crystal; space group; system; theory; result
BaZnCl4; Pnna; -; r2SCANh; formation enthalpy -2.21 eV atom⁻¹
Fe13Si2; P-1; (032) surface; r2SCAN; surface energy γ 2.37 J m⁻²